## KScGeBr<sub>6</sub> (space group P-31c)
r²SCAN+rVV10 results
electrons per atom (filled shells, K 3p): 6.0
band centre from the valence band top (filled shells, K 3p): -12.51 eV
electrons per atom (filled shells, Sc 3d): 1.5
electrons per atom (filled shells, Ge 4s): 2.0
band centre from the valence band top (filled shells, Ge 4s): -5.78 eV
electrons per atom (filled shells, Ge 4p): 1.6